Computed values

[PBEsol ΔSCF on HSE06 geometries] Al₂O₃ film on the As-terminated In₀.₅Ga₀.₅As(001) substrate, Ga atom (bonded to 3 As at 2.41 to 2.45 Å; 3.5 Å from the defect's centre; 2.9 Å into the In0.5Ga0.5As from the interface) at an As dangling bond (backed by one As, one Ga and one In) with O in place of the As (charge 0; 1.5 Å into the In0.5Ga0.5As from the interface) in a stack (remark: atoms' shifts narrowly missed their lab check; one small model of the interface; the alloy is an ordered stand-in): Ga 2p core-level shift (CLS) from the mean binding energy inside the In₀.₅Ga₀.₅As in the absence of the defect = 0.24 eV, initial-state component of the Ga 2p binding-energy shift, referenced to the average peak position inside the pristine In₀.₅Ga₀.₅As = 0.25 eV, final-state contribution to the Ga 2p binding-energy shift relative to the mean line inside defect-free In₀.₅Ga₀.₅As = -0.01 eV
[HSE06 ΔSCF on r²SCAN geometries] MgO (space group Fm-3m), F on O's site next to Ga on Mg's site, charge 0, atom: Ga with 5 O at 2.10 to 2.29 Å and 1 F at 2.55 Å, part of the defect (remark: such values missed their lab check, which had only other elements): Ga 2p core-level shift with respect to Ga_Mg in the +1 charge state = -2.02 eV
[PBEsol ΔSCF on HSE06 geometries] GaN with Si₃N₄ films on its polar faces, Ga atom (bonded to 3 N at 1.95 to 1.99 Å and 1 Ga at 2.84 Å; 1.9 Å from the defect's centre; 6.0 Å into the GaN from the interface at the Ga face (0001) of GaN) at an N vacancy (charge 0; spin moment 1 μB; 6.0 Å into the GaN from the interface at the N face (000-1) of GaN) in a stack (remark: atoms' shifts narrowly missed their lab check; one small model of the interface; the mean of any spin-split line): Ga 2p BE shift vs. the same atom without the defect = -0.27 eV
[HSE06 ΔSCF] SiO2 on GaN(1-100), Ga atom (bonded to 3 N at 2.00 to 2.01 Å; 0.0 Å from the defect's centre; 0.7 Å into the GaN from the interface) at a Ga dangling bond (backed by three N) (charge 0; spin moment 1 μB; 0.7 Å into the GaN from the interface) in a stack (remark: atoms' shifts narrowly missed their lab check; one small model of the interface; the mean of any spin-split line): Ga 2p BE shift vs. the same atom without the defect = 0.11 eV
[HSE06 ΔSCF on r²SCAN geometries] amorphous Ga-Zn mixed oxide with a molar Ga-to-Zn ratio of 2:1, Ga atom (neighbours O at 1.84, 1.88 and 1.94 Å; H at 1.60 Å; nearest metal Ga at 2.86 Å; 1.6 Å from the defect) at an O vacancy holding two H (charge 0; as two H on metals; the missing O was bonded to 2 Ga and 1 Zn; nearest metals Ga at 2.0 Å, Zn at 2.0 Å, Ga at 2.3 Å, Ga at 3.2 Å and Ga at 3.2 Å) (remark: not checked against measurements; a learned potential made the glass): XPS chemical shift ΔE_b of the Ga 2p level relative to its mean in the defect-free film = 0.25 eV
[HSE06 ΔSCF on r²SCAN geometries] zinc-blende GaSb (space group F-43m), vacancy of Ga next to a vacancy of Sb, charge -2, atom: Ga with 3 Sb at 2.61 to 2.62 Å, 3.2 Å from the defect (remark: such values missed their lab check, which had only other elements; one k-point can split like atoms by about 0.3 eV): Ga 2p core-level binding energy shift from the defect-free crystal = 0.27 eV
[r²SCAN ΔSCF] alpha-quartz SiO₂ (space group P3₂21, no. 154), Li-Ga pair (Liᵢ–Ga_Si), charge 0, atom: Ga with 4 O at 1.78 to 1.86 Å, part of the defect (remark: such values missed their lab check, which had only other elements): Ga 2p core-level shift with respect to Ga_Si in the -1 charge state = 1.36 eV, Ga 2p BE shift due to initial-state effects, relative to the Ga-on-Si defect at q = -1 = 1.37 eV, final-state contribution to the Ga 2p core-level shift relative to Ga on the Si site in charge state -1 = -0.01 eV
[r²SCAN ΔSCF] amorphous In-Ga-Zn oxide (In:Ga:Zn = 1:2:1), Ga atom (neighbours O at 1.81, 1.86, 1.88 and 1.98 Å; nearest metal Ga at 2.78 Å; 2.11 Å from the defect) at an O vacancy (charge +2; the missing O was bonded to 1 In and 2 Ga; nearest metals Ga at 2.1 Å, Ga at 2.3 Å, In at 3.2 Å, In at 3.4 Å and Ga at 3.5 Å) (remark: not checked against measurements; a learned potential made the glass; the structure isn't a minimum in HSE06; includes a lasting rearrangement of the glass; without the cell's charged background, about 0.2 eV higher per unit of positive charge): XPS chemical shift ΔE_b of the Ga 2p level relative to its mean in the defect-free film = 0.48 eV